First-principles data

Crystal  Symmetry  Case  Functional  Remark  Result
Sn3CGe2  P3m1  neutral Ge-on-C antisite, 24-atom cell  DFT-PBEsol  -  average outward movement of the atoms coordinating the defect site 0.287 Å; maximum atomic displacement in the host lattice 0.327 Å
WSTe  R3m, rhombohedral  sheet, 4 layers  PBE+D3(BJ)  -  cleavage energy 0.9 J/m²
GaBP2  R3m, rhombohedral  neutral V(B) center, under +1.6% of biaxial strain in the (0001) plane ({111} on the underlying cubic axes), 28-atom cell, from the pure elements  DFT (LDA)  doubtful: it includes the strain energy of another functional's geometry  formation energy E_f 1.7 eV
ordered Mg0.5Zn0.5Se  P6_3mc, hexagonal  -  PET-OMat-S (machine-learned potential)  -  heat of formation -1.0 eV per atom
ordered Sn0.5Ge0.5O2  Cmmm, orthorhombic  -  DFT-r2SCAN  -  atomic volume 11 Å³/atom
ZrTiN2  Pmmn  (010) surface, 8.8 Å film  WC  -  work function 2.5 eV
HfY2B6  R-3m, rhombohedral  -  DFT-PBEsol  -  heat of formation -0.7 eV per atom
beta-GaLiO2 (010) surface  -  9.6 Å film  DFT-PBEsol  -  ionisation energy 6.5 eV
Ru6Ga5Al  Pmmm  -  PET-OMat-S (machine-learned potential)  -  heat of formation -0.3 eV per atom
WMo  Imma  (010) surface, 8.9 Å film  PET-OMat-S (machine-learned potential)  -  γ_surf 3.0 J/m²
chalcopyrite AgGaS2  I-42d  (110) surface, 8.2 Å film  rev-vdW-DF2  -  electron affinity 4.6 eV
stishovite (SiO2)  P42/mnm  neutral O vacancy, under +1.5% of biaxial strain in the (001) plane, 24-atom cell  DFT-PBEsol  -  average outward movement of the atoms coordinating the defect site -0.035 Å; maximum atomic displacement in the host lattice 0.086 Å
AlGa2As3 (11-20) surface  P3m1, trigonal  10.0 Å film  DFT-r2SCAN  -  average distance from each atom to its closest neighbor 2.437 Å; slab thickness between the outermost nuclei 8.481 Å; minimum interatomic distance 2.416 Å
IrRu (11-20) surface  P-6m2, hexagonal  4.1 Å film  DFT-PBEsol  -  density of electronic states g(E) within roughly 0.2 eV on either side of the Fermi level 1.695 states/eV per atom
Ge2Sb2Se2Te2S  Cm, monoclinic  -  DFT-r2SCAN  doubtful: it includes the strain energy of another functional's geometry  Ge2Sb2Se2Te3–Ge2Sb2Se2S3 mixing energy (Cm endmembers as reference) 26.86 meV per atom
MoTi (100) surface  Cmmm, orthorhombic  6.4 Å film  DFT-PBE  -  work function 3.6 eV